Calculated properties

Cu6TiIn [No. 11], superlattice period 2 + 2 / DFT (PBEsol) / heat of formation -0.1 eV per atom